| Formula | Symmetry | System | Theory | Remark | ΔE_rxn for hydrolytic decomposition yielding HF [eV per H₂O] |
|---|---|---|---|---|---|
| Cs2AgF6 | Cmcm | anion: F | r²SCAN | - | -2.27 |
| ZnSiF6 | R-3 | - | r²SCAN | - | 0.37 |
| CaSiF6 | R-3 | anion: F | r²SCAN | - | 0.39 |
| ThPbF6 | P321 | anion: F, start: crystal | r²SCAN | the crystal is unstable | 0.79 |